Computed values

We ran PET-OMAD-S (machine-learned potential) on InBiP2 (R3m, #160) and found that its volume per atom is 22.4 Å³ per atom.

When AlCo2ZrY (Imm2, #44) is calculated with LDA (remark: doubtful: it includes the strain energy of another functional's geometry), the E_form is -0.44 eV atom⁻¹.